Computed values

Compound; System; Theory; Remark; Result
4-layer stack of GaS in AbbA BccB AbbA BccB stacking; sites labeled bottom to top, uppercase for anions and lowercase for cations; LDA; not checked against measurements; calculated band gap 1.62 eV
w-Al0.75Sc0.25N:Ga with Ga at 8.33% of cation sites; (0001) film, equibiaxial strain -3%, one SQS realization, cell contents Al32Sc12Ga4N48; LDA; the same calculation in HSE06 missed its lab check; calculated band gap (counting any defect levels) 3.57 eV